Calculated properties

compound & symmetry & case & theory & remark & result \\
\hline
L12 LaPd$_3$ & Pm$\bar{3}$m & - & SCAN & doubtful & DOS within ~0.4 eV of E$_F$ 0.222 states/eV per atom \\
hafnium tantalum niobium nitride HfTaNb$_2$N$_4$ & P3m1 & - & r²SCAN & - & DOS within ~0.4 eV of E$_F$ 0.227 states/eV per atom \\
CHf$_2$N$_3$Ti$_2$ & R3m & neutral Hf monovacancy (next to 6 N), supercell of 32 atoms & PBEsol & - & DOS within ~0.4 eV of E$_F$ 0.296 states/eV per atom \\
tantalum niobium vanadium nitride TaNbVN$_3$ & P3m1 & neutral antisite vanadium on the Ta sublattice, supercell of 24 atoms & SCAN & - & DOS within ~0.4 eV of E$_F$ 0.124 states/eV per atom \\
C40 TaSi2 & P6222 & - & PBE & - & DOS within ~0.4 eV of E$_F$ 0.302 states/eV per atom \\
CN$_2$Nb$_2$W & P3m1 & neutral C monovacancy, supercell of 24 atoms & r²SCAN+D3(BJ) & - & DOS within ~0.4 eV of E$_F$ 0.319 states/eV per atom \\
fcc cobalt & - & neutral C at an interstitial site, supercell of 27 atoms & revPBE & - & DOS within ~0.4 eV of E$_F$ 1.096 states/eV per atom; spin polarisation of the electronic states near the Fermi level -55.67 %; net spin magnetization integrated over the cell 39.53 μB; highest spin moment of any atom 1.707 μB \\
zirconium tantalum carbide Zr$_2$TaC$_3$ & P$\bar{3}$m1 & - & PBEsol & - & DOS within ~0.4 eV of E$_F$ 0.250 states/eV per atom \\